Calculated properties

- Si_Ni at the Σ3 (111)[11̄0] STGB in fluorite-structured NiSi₂, antisite areal density 1/0.88 nm⁻²: RPBE (remark: not checked against measurements) solute binding energy at the most stable site relative to a substitutional site in bulk NiSi₂, negative if bound -0.84 eV